Calculated properties

We ran AM05 on HfZrTiN3 (Imm2) (-0.75% uniaxial strain along [100]) and found that its density of states within about 0.2 eV of the Fermi energy is 0.374 states/eV per atom.
We ran PBEsol+D3(BJ) on C1 Ge3 Si3 Sn1 (Pmm2, orthorhombic) and found that its density of states within about 0.2 eV of the Fermi energy is 0.121 states/eV per atom.
We ran DFT (PBEsol) on a 2D form of vanadium disulfide (uniaxially strained in-plane by +0.75%, normal to a shortest lattice vector) and found that its density of states within about 0.2 eV of the Fermi energy is 0.771 states/eV per atom, its ΔE vs. the undeformed cell is 0.542 meV per atom and its σ2D (uniaxial, tensile positive) is 0.733 N/m.
We ran SCAN on body-centered cubic gold (remark: doubtful) and found that its density of states within about 0.2 eV of the Fermi energy is 0.275 states/eV per atom.
When SrFe2P2 (I4/mmm) (at 2.5 GPa) is calculated with DFT (PBEsol), the density of states within about 0.2 eV of the Fermi energy is 0.454 states/eV per atom.
We ran GFN1-xTB (tight binding) on titanium disulfide (P-3m1, trigonal) (remark: doubtful: it relaxed to a cell whose proportions differ from the given one's by over 8%) and found that its density of states within about 0.2 eV of the Fermi energy is 0.361 states/eV per atom, its mean Fermi speed is 0.994 10⁵ m/s, its polycrystalline shear modulus in the Voigt-Reuss-Hill approximation is 15.53 GPa, its VRH-averaged elastic modulus E is 41.99 GPa, its ΔE (vs. Fd-3m phase) is -43.06 meV per atom and its Poisson's ratio (Voigt–Reuss–Hill average) is 0.352.
We ran DFT (PBE) on As1 Ga1 In1 Sb1 (P3m1, trigonal) (-3.6% equibiaxial strain in (0001), other strain components zero) and found that its density of states within about 0.2 eV of the Fermi energy is 0.147 states/eV per atom, its ΔE vs. the undeformed cell is 27.47 meV per atom and its mean in-plane stress σ∥ (positive = tensile) is -4.274 GPa.
When Al1 Mg1 (R-3m, rhombohedral) is calculated with DFT (PBE), the density of states within about 0.2 eV of the Fermi energy is 0.389 states/eV per atom and the mean Fermi speed is 12.54 10⁵ m/s.
We ran r2SCAN+rVV10 on Ge1 Hf1 Si1 (Fdd2, orthorhombic) and found that its density of states within about 0.2 eV of the Fermi energy is 0.306 states/eV per atom.
When Cr2CN (P-6m2) (+2.4% biaxial strain in the (10-10) plane) is calculated with revPBE, the density of states within about 0.2 eV of the Fermi energy is 0.491 states/eV per atom.
We ran DFT (PBEsol) on Au1 Co1 Nb1 Y1 (Amm2, orthorhombic) (+1.5% [001] uniaxial strain, lateral dimensions fixed) and found that its density of states within about 0.2 eV of the Fermi energy is 0.513 states/eV per atom, its mean Fermi speed is 3.458 10⁵ m/s, its ΔE vs. the undeformed cell is 1.579 meV per atom and its uniaxial stress (+ tensile, − compressive) is 1.971 GPa.
When Cu2 In2 Sb1 Sn1 (P-4m2, tetragonal) is calculated with RPBE, the density of states within about 0.2 eV of the Fermi energy is 0.330 states/eV per atom.
We ran DFT (PBEsol) on B1 C1 Mo2 (R-3m, rhombohedral) and found that its density of states within about 0.2 eV of the Fermi energy is 0.376 states/eV per atom and its mean Fermi speed is 4.039 10⁵ m/s.
When Al3 La2 Sn1 (Pmm2, orthorhombic) is calculated with DFT (PBEsol), the density of states within about 0.2 eV of the Fermi energy is 0.431 states/eV per atom.
When Ge1 Si1 Sn2 (Pmm2, orthorhombic) (+1% [001] uniaxial strain, lateral dimensions fixed) is calculated with DFT-LDA (remark: doubtful), the density of states within about 0.2 eV of the Fermi energy is 0.092 states/eV per atom.
When Ca1 Nb2 O6 Sr1 (P4/mmm, tetragonal) is calculated with DFT (PBEsol), the density of states within about 0.2 eV of the Fermi energy is 0.239 states/eV per atom.
We ran DFT (PBEsol) on Mo3 Ta1 (Immm, orthorhombic) and found that its density of states within about 0.2 eV of the Fermi energy is 0.462 states/eV per atom, its mean Fermi speed is 7.590 10⁵ m/s, its directionally averaged bare plasma frequency is 7.333 eV and its product of resistivity and electron mean free path, averaged over directions is 8.280 10⁻¹⁶ Ω m².
When InLiO (P4/mmm) is calculated with DFT (r2SCAN), the density of states within about 0.2 eV of the Fermi energy is 0.118 states/eV per atom.
When mercury(I) oxide (Pn-3m, cubic) is calculated with r2SCAN+D3(BJ) (remark: doubtful), the density of states within about 0.2 eV of the Fermi energy is 0.280 states/eV per atom.
When MnFe3N (P4/mmm) (+6.75% shear strain between [001] and [110]) is calculated with PW91, the density of states within about 0.2 eV of the Fermi energy is 0.940 states/eV per atom, the spin polarization near EF is -36.07 % and the maximum local spin moment is 2.958 μB.
When Ni1 Se1 Te1 (P3m1, trigonal) (+2% [0001] uniaxial strain, lateral dimensions fixed) is calculated with DFT (r2SCAN), the density of states within about 0.2 eV of the Fermi energy is 0.431 states/eV per atom and the mean Fermi speed is 5.490 10⁵ m/s.
When In2 Mn1 Ni4 Sc1 (R-3m, rhombohedral) ((0001) biaxial strain, ε = -0.75%) is calculated with DFT (PBE), the density of states within about 0.2 eV of the Fermi energy is 0.605 states/eV per atom, the spin polarization near EF is -21.78 %, the maximum local spin moment is 3.583 μB, the ΔE vs. the undeformed cell is 1.333 meV per atom and the mean in-plane stress σ∥ (positive = tensile) is -1.920 GPa.
When S5 Ta1 V1 (I4mm, tetragonal) is calculated with TPSS, the density of states within about 0.2 eV of the Fermi energy is 0.557 states/eV per atom.
When a sheet of TiMoS4 is calculated with DFT (PBE), the density of states within about 0.2 eV of the Fermi energy is 0.563 states/eV per atom.
When B2 AuCd is calculated with DFT (PBEsol), the density of states within about 0.2 eV of the Fermi energy is 0.242 states/eV per atom and the mean Fermi speed is 15.22 10⁵ m/s.
When Re3Fe3Pt2 (Amm2) is calculated with DFT (PBEsol), the density of states within about 0.2 eV of the Fermi energy is 0.807 states/eV per atom, the spin polarization near EF is 46.55 % and the maximum local spin moment is 1.716 μB.
When As1 Ga2 In1 Sb2 (P3m1, trigonal) is calculated with PBEsol+D3(BJ), the density of states within about 0.2 eV of the Fermi energy is 0.079 states/eV per atom.
We ran rSCAN on Co4 Nb1 Ta1 (F-43m, cubic) (spin-restricted) and found that its density of states within about 0.2 eV of the Fermi energy is 1.428 states/eV per atom.
We ran DFT (PBEsol) on Co3 Pd1 (Imm2, orthorhombic) ((010) biaxial strain, ε = -3.6%) and found that its density of states within about 0.2 eV of the Fermi energy is 0.897 states/eV per atom, its mean Fermi speed is 3.328 10⁵ m/s, its spin polarization near EF is -69.13 %, its maximum local spin moment is 1.708 μB and its mean in-plane stress σ∥ (positive = tensile) is -21.20 GPa.
We ran DFT-LDA on Ga2 S1 Te1 (R-3m, rhombohedral) ((10-10) biaxial strain, ε = -1%) and found that its density of states within about 0.2 eV of the Fermi energy is 0.386 states/eV per atom, its mean Fermi speed is 8.487 10⁵ m/s, its ΔE vs. the undeformed cell is 1.330 meV per atom and its mean in-plane stress σ∥ (positive = tensile) is -1.052 GPa.
When B1 Fe1 Ni1 (Fmmm, orthorhombic) ([001] axis strained uniaxially by +3%) is calculated with DFT (PBEsol), the density of states within about 0.2 eV of the Fermi energy is 0.842 states/eV per atom, the spin polarization near EF is -0.21 %, the maximum local spin moment is 1.543 μB, the ΔE vs. the undeformed cell is 7.218 meV per atom and the uniaxial stress (+ tensile, − compressive) is 8.758 GPa.
We ran vdW-DF-C09 on Mn2Pt3Ni3 (P4mm) and found that its density of states within about 0.2 eV of the Fermi energy is 1.022 states/eV per atom, its spin polarization near EF is 17.15 % and its maximum local spin moment is 3.536 μB.